First-principles data

At the r2SCAN level, a He interstitial defect in PrMg5 (P6/mmm) (remark: 4f moments left out) shows a binding energy of an extra helium atom to the host lattice of -1.31 eV, a change in cell volume induced by one extra helium atom of 12.3 Å³ and a ΔM_tot of the cell on adding one He atom of 0.00 Bohr magnetons.

At the r2SCAN level, a He interstitial defect in ZnTi4N3 (P6_3/mmc) shows a binding energy of an extra helium atom to the host lattice of -1.44 eV, a change in cell volume induced by one extra helium atom of 4.1 Å³ and a ΔM_tot of the cell on adding one He atom of 0.00 Bohr magnetons.

According to r2SCAN+rVV10, interstitial He in wurtzite CdTe (P63mc) has a binding energy of an extra helium atom to the host lattice of -0.21 eV, a change in cell volume induced by one extra helium atom of 2.7 Å³ and a ΔM_tot of the cell on adding one He atom of 0.00 Bohr magnetons.

According to r2SCAN, a He interstitial defect in PdAs2O6 (palladium metaarsenate) (P-31m) has a binding energy of an extra helium atom to the host lattice of -1.15 eV, a change in cell volume induced by one extra helium atom of 5.2 Å³ and a ΔM_tot of the cell on adding one He atom of 0.00 Bohr magnetons.

At the r2SCAN level, a He interstitial defect in V3B2 (P4/mbm) shows a binding energy of an extra helium atom to the host lattice of -4.20 eV, a change in cell volume induced by one extra helium atom of 4.3 Å³ and a ΔM_tot of the cell on adding one He atom of 0.00 Bohr magnetons.

According to r2SCAN, a He interstitial defect in ZrReP (Pnma) has a binding energy of an extra helium atom to the host lattice of -3.55 eV, a change in cell volume induced by one extra helium atom of 6.4 Å³ and a ΔM_tot of the cell on adding one He atom of 0.00 Bohr magnetons.

At the r2SCAN level, a He interstitial defect in D03 Fe3Co (Fm-3m) shows a binding energy of an extra helium atom to the host lattice of -4.64 eV, a change in cell volume induced by one extra helium atom of 7.7 Å³ and a ΔM_tot of the cell on adding one He atom of 0.64 Bohr magnetons.

At the r2SCAN level, a He interstitial defect in SrGd2O4 (Pnma) shows a binding energy of an extra helium atom to the host lattice of -1.07 eV, a change in cell volume induced by one extra helium atom of 3.7 Å³ and a ΔM_tot of the cell on adding one He atom of 0.00 Bohr magnetons.

According to r2SCAN, interstitial He in ThS (Fm-3m) (remark: in a cell of 16 atoms) has a binding energy of an extra helium atom to the host lattice of -2.21 eV and a change in cell volume induced by one extra helium atom of 6.5 Å³.

According to r2SCAN+rVV10, a He interstitial defect in Y3As2Te (P-3m1) has a binding energy of an extra helium atom to the host lattice of -1.65 eV, a change in cell volume induced by one extra helium atom of 8.1 Å³ and a ΔM_tot of the cell on adding one He atom of 0.00 Bohr magnetons.

At the r2SCAN level, interstitial He in Mg2Ag5Sn (Pbam) shows a binding energy of an extra helium atom to the host lattice of -2.38 eV, a change in cell volume induced by one extra helium atom of 14.0 Å³ and a ΔM_tot of the cell on adding one He atom of 0.00 Bohr magnetons.

According to r2SCAN, a He interstitial defect in orthorhombic La2CoO4 has a binding energy of an extra helium atom to the host lattice of -1.01 eV, a change in cell volume induced by one extra helium atom of 4.5 Å³ and a ΔM_tot of the cell on adding one He atom of 0.00 Bohr magnetons.